Simulation summary

- theta-alumina (space group C2/m, no. 12), defect pair of a N-on-O substitution and a F-on-O substitution, charge state +1, total spin 1/2, O sites with CN = 3 (avg. O–Al 1.83 Å) and CN = 3 (avg. 1.79 Å), point group ≈ C1: r2SCAN on HSE06 geometries net spin on all the Al atoms 0.00 electrons, net spin on all the F atoms 0.00 electrons, net spin on all the N atoms 0.84 electrons, net spin on all the O atoms 0.16 electrons
- t-hafnium oxide, Co at an interstitial site, growth conditions chosen to minimise the dopant's formation energy, Co chemical potential 0 eV referenced to the element: r2SCAN with HSE06 band edges (remark: a lower state may be missing; an unsure finite-size correction; not checked against measurements) formation energy with Fermi level at valence band top (charge +7) -12.07 eV
- tetragonal iridium oxide (space group P42/mnm, no. 136), Ta-on-Ir substitution: r2SCAN Bader charge of Ta 3.02 e, magnetic moment of Ta 0 μB, relaxation volume 3.9 Å³, shortest Ta-O distance 1.97 Å
- β-Si3N4(0001) functionalized with 6.0 NH2 and 6.0 NH per square nanometer, reaction N-SiH2(NHtBu)* + H → N-SiH(NHtBu)* + H2 (hydrogen abstraction by a radical; following N-H* + SiH2(NHtBu)2 → N-SiH2(NHtBu)* + tBuNH2; the grafted Si is bonded to one NH of the surface), periodic cell with a 1.50 nm² cross section: transition-state theory on HSE06-D3(BJ)//r2SCAN+rVV10 with a CCSD(T) cluster correction (remark: not checked against measurements) log10 of the rate of crossing the barrier in s⁻¹ (from the gas at 1 Torr, per free site, 100 °C) 5.1, log10 of the rate of crossing the barrier in s⁻¹ (from the gas at 1 Torr, per free site, 200 °C) 5.2, log10 of the rate of crossing the barrier in s⁻¹ (from the gas at 1 Torr, per free site, 300 °C) 5.3, log10 of the rate of crossing the barrier in s⁻¹ (from the gas at 1 Torr, per free site, 400 °C) 5.3
- anatase TiO2 (I41/amd) doped with Sb on 1.56% of the Ti sites (4.6×10²⁰ cm⁻³), neutral dopants in a periodic supercell, undoped r2SCAN lattice parameters, without SOC: TASK on r2SCAN geometries (remark: not checked against measurements) Fermi level above the conduction band edge (undoped host with as many electrons in rigid bands) 0.202 eV, density of states at the Fermi level (undoped host with as many electrons in rigid bands) 3.8e+21 per eV per cm³
- (101)-oriented α-cristobalite SiO2 with 4.9 single surface silanol groups per square nanometer, etch step (*NH)SiF(CH3)2 + HCl(g) → *NH2 + SiClF(CH3)2(g) (HCl breaking the last Si-N back bond), periodic slab with a lateral area of 1.63 nm²: HSE06-D3(BJ)//r2SCAN+rVV10 (remark: r2SCAN+rVV10 missed its lab check on barriers; a higher saddle may lie on the way; the saddle covers only a later part of the step) activation barrier (from the adsorbed state) 0.78 eV, transition-state energy (relative to the separated reactants) 0.14 eV
- bare TiC(100), ordered monolayer of the carboxylic acid C9H18O2 (R-COOH → RCOO* + ½ H2, R = octyl), 3.57 molecules per nm², 1 per cell: BEEF-vdW on rev-vdW-DF2 geometries (remark: not checked against measurements) reaction energy per molecule (from the uncoated surface and the gas, negative if favourable) -1.37 eV, work function of the uncoated surface 4.65 eV
- HfZrO4 (space group Pc), Mg on Hf's site next to a vacancy of O, on the O site with 2 Hf + 1 Zr neighbours at a mean 2.11 Å, net spin 1 μB at charge +1 and 0 μB at charge 0: HISS (remark: one charge is never the lowest (negative U); the host itself traps this carrier about as well; this method missed its lab check) transition level above valence band (+1/0) 1.28 eV, transition level below conduction band (+1/0) 5.21 eV
- cubic Y2O3 (space group Ia-3), Ti on Y's site, on the Y site with 6 O neighbours at a mean 2.28 Å, net spin 0 μB at charge +1 and 1 μB at charge 0: HSE06 (remark: such barriers missed their lab check, and real ones can be far lower) classical capture barrier from the configuration-coordinate curves (electron capture at charge +1) 0.12 eV, Marcus capture barrier (electron capture at charge +1) 0.11 eV
- thermal ALD of CuAl on Al/Cu-terminated η2-CuAl(001) (axes b < c < a) from Cu(hfac)(vtms), then Al(CH3CH(CH2)CH3)3, doses: 10 Pa for 2 s then 100 Pa for 10 s, with 5 s purges, hfac: hexafluoroacetylacetonate, vtms: vinyltrimethylsilane, SiC5H12: a mean-field microkinetic model on rev-vdW-DF2 (worse than guessing on published processes) (remark: this model missed its lab check; the precursor already loosens a ligand as it lands; the model has no sink for the precursor's carbon, so any that stays limits growth; saturation is unsure, as dense layers rebuild the surface; the cycles deposit an excess of the co-reactant's metal, with solid Al2O3 favoured; the co-reactant alone keeps depositing its own metal) net Al growth per cycle (300 °C) 1.6 atoms/nm², net Cu growth per cycle (300 °C) 0.00 atoms/nm²
- a-InGaZnO4 (6.9 OH/nm²), surface Ga atom (bonded to 3 O, and to O of the adsorbate; 1.5 Å below the adsorbate-free surface's top heavy atom) beside the adsorbed product of the step O-SnBr3* + H2O → O-SnBr2(OH)* + HBr (earlier: SnBr4 binds at O-H and loses Br as HBr), adsorption density 0.86 nm⁻²: r2SCAN ΔSCF on r2SCAN+rVV10 geometries (remark: its lab check passed, but had no case like this; one small patch, and a learned potential made the glass; the surface is metastable, as it has a lower form; its calibration, in a metal, may not carry over; the product may have lower forms) core-level Ga 2p3/2 binding energy (from the vacuum level of the adsorbate-free surface, calibrated to one measured line) 1122.52 eV
- polar orthorhombic (Pca21) HfO2 with Mg on 6.25% of the cation sites and compensating vacancies on 3.12% of the O sites, clamped to the polar phase's (111) plane at 0% biaxial strain, in its own lowest orientation, one quasi-random Hf30Mg2O62 cell: HSE06 on r2SCAN+rVV10 geometries (remark: not checked against measurements) computed band gap (counting any defect levels) 5.45 eV
- amorphous form of In2O3, O atom (neighbours In at 2.00 Å (which has 4 O), In at 2.13 Å (6 O), In at 2.14 Å (6 O); 2.74 Å from the defect) at an O vacancy (charge +2; the missing O was bonded to 4 In; nearest metals In at 2.3 Å, In at 2.5 Å, In at 2.5 Å, In at 2.7 Å and In at 3.7 Å): HSE06 on r2SCAN geometries (remark: such values missed their lab check; a learned potential made the glass) quadrupole coupling C_Q of ¹⁷O 6.01 MHz, field-gradient asymmetry η 0.38
- interstitial O in the SiO2/Si(110) interface region, depth 1.7 Å in Si (interface 1), bonded to 2 Si in charge state 0 and to 2 Si in charge state -2: HSE06 (remark: one site in one model; the defect moves or rebonds away from this site) net spin moment (charge state 0) 0.00 μB, length of the O atom's shortest bond, to Si (charge state 0) 1.623 Å, intrinsic atomic orbital (IAO) charge of the O atom (charge state 0) -0.91 e
- one Cl atom on free-standing graphene with a single C vacancy whose 3 rim atoms are replaced by N, at the TS for diffusion through the layer: r2SCAN+rVV10 (remark: bonds of the sheet break open) harmonic wavenumber of the guest with the sheet held still (highest mode) 505 cm-1, harmonic wavenumber of the guest with the sheet held still (2nd highest mode) 411 cm-1, harmonic wavenumber of the guest with the sheet held still (3rd highest mode) 199 cm-1
- Si(100)-(2×1) with 0.5 ML OH and 0.5 ML H (one of each on every dimer, OH all on one side of the row), band of the Mo-Cl stretch of Cl bonded to Mo (mixed with the skeletal bend at Mo bonded to Cl and three O; one mode per cell) at the reacting site before the step O-H* + O-MoO2Cl* → (O)2MoO2* + HCl (earlier: MoO2Cl2 binds at O-H and loses Cl as HCl), lateral cell size 1.2 nm²: PBEsol (remark: another conformer than in r2SCAN+rVV10) harmonic wavenumber 441 cm-1
- a single Au adatom on Al(110): r2SCAN+rVV10 energy change on exchange with a surface atom -0.038 eV
- hafnon (hafnium silicate), defect pair of a La-on-Hf substitution and a F-on-O substitution, charge 0, Cs symmetry, local vibrational mode: the only one, mainly a stretch of Si-F, in a phonon gap: r2SCAN (remark: its lab check passed, but had no case like this) isotope shift of the harmonic wavenumber (³⁰Si in place of ²⁸Si at a Si 1.64 Å from the defect's F) -8.1 cm-1
- dissociation of adsorbed CH3C(CH2)O into adsorbed CH2C(CH2)O and H on Pt(111): rev-vdW-DF2 (remark: not checked against measurements) reaction energy (each species adsorbed separately) -0.22 eV
- AlCl2 adsorbed on the P-precovered (5.5 nm⁻²), Al/Co-terminated CoAl(110) surface, simulation cell of 0.91 nm² in the surface plane: r2SCAN+rVV10//rev-vdW-DF2 (remark: the same calculation in rev-vdW-DF2 missed its lab check on clean surfaces; the energy of spin polarization is rev-vdW-DF2's; the program warned about an electronic state; the slab's lower magnetic state isn't used) formation energy (against Al(s), HCl(g) and H2(g)) -4.11 eV, change in adsorption energy from the clean surface (positive if weaker) 0.00 eV
- a-Ta2O5 (4.7 OH/nm²), C atom (in C4H10AlO; bonded to H, O and 2 C) of the adsorbed product of the step O-H* + AlMe2(OiPr) → O-AlMe(OiPr)* + CH4, adsorption density 0.79 nm⁻²: PBEsol ΔSCF on r2SCAN+rVV10 geometries (remark: its lab check passed, but had no case like this; one small patch, and a learned potential made the glass; the surface is metastable, as it has a lower form; the product may have lower forms) core-level C 1s binding energy (from the vacuum level of the adsorbate-free surface, calibrated to one measured line) 290.82 eV
- MoS2 (2H polytype, P63/mmc) containing 3.7×10²⁰ Ti atoms per cm³ on 2% of its Mo lattice sites, layered crystal in bulk form, neutral dopant superlattice, r2SCAN+rVV10 cell parameters of the undoped host, SOC excluded: r2SCAN on r2SCAN+rVV10 geometries (remark: not checked against measurements) computed band gap of the undoped host 1.030 eV
- bare monoclinic ZrO2(-111), C atom (in C2H5; bonded to 3 H and C) of the adsorbed product of the step ZnEt* → Zn* + Et* (earlier: ZnEt2 dissociates at its bond to Et), coverage 0.75 per nm²: r2SCAN+rVV10 (remark: the product may have lower forms) shortest bond length C-H 1.09 Å, longest bond length C-H 1.11 Å, bond length C-C 1.52 Å, height above the adsorbate-free surface's top heavy atom 1.6 Å
- reaction Co(acac)2(g) + CH3CH(CH3)OH(g) → Co(s) + CH3C(CH3)O(g) + 4 C2H4(g) + 2 CO2(g), acac: acetylacetonate: r2SCAN+rVV10//rev-vdW-DF2 (remark: this method missed its lab check, putting depositions too far uphill) electronic reaction energy 3.60 eV, reaction free energy with each gas at 1 bar (200 °C) -0.60 eV, reaction free energy with each gas at 1 bar (300 °C) -1.39 eV, reaction free energy with each gas at 1 bar (400 °C) -2.17 eV
- thermal-mode ALD W on W(110) (precursor: WCl5, co-reactant: HCOOH), doses: 10 Pa for 2 s then 100 Pa for 10 s, with 5 s purges: a mean-field microkinetic model on optB88-vdW//rev-vdW-DF2 (worse than guessing on published processes) (remark: this model missed its lab check; saturation is unsure, as dense layers rebuild the surface; no growth of W, with solid W17O47 favoured; that may be false, as this functional puts deposition too far uphill) net W growth per cycle (400 °C) 0.00 atoms/nm²
- a-InGaZnO (In:Ga:Zn = 3:2:1), O atom (bonded to 4 In at 2.12 to 2.31 Å), non-defective cell, melt-quench realization 7: LAK on r2SCAN geometries (remark: such values missed their lab check; a learned potential made the glass) quadrupole coupling C_Q of ¹⁷O -1.77 MHz
- Ti_1 on Rh(111): transition-state theory on RPBE with PBEsol's prefactor (remark: the same calculation in r2SCAN+rVV10 missed its lab check on barriers) rate per path of hopping in the easiest direction (25 °C) 5.2e+07 s⁻¹, rate per path of hopping in the easiest direction (100 °C) 4.7e+08 s⁻¹, rate per path of hopping in the easiest direction (250 °C) 5.8e+09 s⁻¹, rate per path of hopping in the easiest direction (400 °C) 2.3e+10 s⁻¹
- gas-phase SiHCl(CH3)2 + Al(CH3)3 ligand-exchange product complex before dissociation into SiH(CH3)3 and Al(CH3)2Cl, singlet state: ωB97M-V//ωB97X-D3(BJ) (remark: not checked against measurements) enthalpy at 298 K relative to the separated reactants -103.8 kJ/mol
- gaseous ZnCl(OMe), name: chloro(methoxo)zinc: binary-encounter-Bethe (BEB) theory on G0W0 levels//ωB97X-D3(BJ) (remark: not checked against measurements) electron-impact ionization rate coefficient (Maxwellian electrons, kT = 2 eV) 1.9e-16 m³/s, electron-impact ionization rate coefficient (Maxwellian electrons, kT = 3 eV) 1.8e-15 m³/s, electron-impact ionization rate coefficient (Maxwellian electrons, kT = 5 eV) 1.3e-14 m³/s, electron-impact ionization rate coefficient (Maxwellian electrons, kT = 10 eV) 7e-14 m³/s
- β-silicon carbide, Cu-on-Si substitution, total magnetic moment 3 μB for q = 0 and 2 μB for q = -1: HISS (remark: the spin is unsure; such values missed their lab check) vertical emission energy if radiative (electron capture at charge 0) 0.82 eV, vertical photoionization energy (electron release from charge -1) 1.41 eV, vertical emission energy if radiative (hole capture at charge -1) 1.34 eV, vertical photoionization energy (hole release from charge 0) 1.94 eV
- rhombohedral yttrium oxyfluoride, Pd-on-Y substitution: r2SCAN with HSE06 band edges (remark: less sure for a partly filled d or f shell; the host's gap may be too narrow) transition level above valence band (-1/-2) 4.13 eV, transition level below conduction band (-1/-2) 2.51 eV, transition level above valence band (-2/-3) 5.02 eV, transition level below conduction band (-2/-3) 1.62 eV
- substitutional N on an O site near the amorphous SiO2/amorphous InGaZnO4 interface, a-InGaZnO4 side of interface 2, d = 6.3 Å: HISS (remark: one site in one model; includes a wider rearrangement of the stack; an unsure charge correction; its depth differs with its charge; the same calculation in HSE06 missed its lab check) transition level above valence band of amorphous InGaZnO4 (+5/+3) 2.35 eV